DFT results

According to PBE, the (100) surface of WMoGe2Si2 [C2/m] (12.1 Å film) has a mean nearest-neighbor separation of 2.617 angstrom, a vertical distance between the film's topmost and bottommost nuclei of 10.99 angstrom and a closest atom–atom distance of 2.531 angstrom.
According to PBEsol, an ordered Mg0.5Zn0.5O(110) slab [No. 123] (film thickness 4.2 Å) has a mean nearest-neighbor separation of 2.108 angstrom, a vertical distance between the film's topmost and bottommost nuclei of 2.254 angstrom and a closest atom–atom distance of 2.096 angstrom.